Crystal & Symmetry & Case & Functional & Remark & ΔE$_f$ [eV] \\
\hline
K1 La1 O6 Ti2 & No. 8 & neutral Ti-site vacancy (V$_{Ti}$) (site 1 of 2), 30-atom cell, from the pure elements & LDA & doubtful: it includes the strain energy of another functional's geometry & 15.26 \\